First-principles data

formula & case & functional & remark & initial-state O 1s core-level shift (CLS) from the mean O binding energy in the defect-free film [eV] & initial-state oxygen 1s core-electron binding energy minus that of the same atom without the defect [eV] \\
\hline
amorphous InGaZnO4 generated with a cooling rate of 270 K/ps & O atom (bonded to 4 In; to 3 In without the defect; 3.70 Å from the defect) at an O vacancy holding one H (charge -1; as H on metal; the missing O was bonded to 1 In, 1 Ga and 2 Zn; nearest metals Zn at 1.8 Å, In at 2.0 Å, Ga at 2.2 Å, Zn at 2.3 Å and In at 3.4 Å) & DFT-r2SCAN & not checked against measurements; a learned potential made the glass; it may ionize in a larger cell; metals trap two of the electrons, and in HSE06 such forms are almost never as stable as charge +1; includes a lasting rearrangement of the glass; without the cell's charged background, about 0.2 eV higher per unit of positive charge; with the core hole its sign may differ & -0.17 & -0.06 \\
amorphous mixed oxide of indium, gallium and zinc in the atomic proportions 10:1:1 & O atom (bonded to 3 In; to 4 In without the defect; 3.93 Å from the defect) at an O vacancy (charge +2; the missing O was bonded to 2 In and 1 Ga; nearest metals In at 2.0 Å, In at 2.2 Å, Ga at 2.3 Å, In at 3.6 Å and Zn at 3.8 Å) & DFT-r2SCAN & not checked against measurements; a learned potential made the glass; includes a lasting rearrangement of the glass; without the cell's charged background, about 0.2 eV higher per unit of positive charge; with the core hole its sign may differ & -0.76 & -0.24 \\
amorphous mixed oxide of indium, gallium and zinc in the atomic proportions 4:1:1 & O atom (bonded to 3 In; 2.58 Å from the defect) at interstitial H (charge +1; as a hydroxyl; nearest metals In at 2.6 Å, In at 2.6 Å, In at 2.7 Å, In at 3.2 Å and In at 3.5 Å) & DFT-r2SCAN & not checked against measurements; a learned potential made the glass; the structure isn't a minimum in HSE06; without the cell's charged background, about 0.2 eV higher per unit of positive charge; with the core hole its sign may differ & -0.21 & 0.03 \\
amorphous mixed oxide of indium, gallium and zinc in the atomic proportions 3:1:1 & O atom (bonded to 3 In and 1 Zn; 3.06 Å from the defect) at interstitial H (charge -1; as H on metal; nearest metals Zn at 1.6 Å, Zn at 1.7 Å, In at 2.6 Å, In at 2.7 Å and In at 3.5 Å) & DFT-r2SCAN & not checked against measurements; a learned potential made the glass; usually not the lowest form at this charge; includes a lasting rearrangement of the glass; without the cell's charged background, about 0.2 eV higher per unit of positive charge; with the core hole its sign may differ & -0.34 & -0.01 \\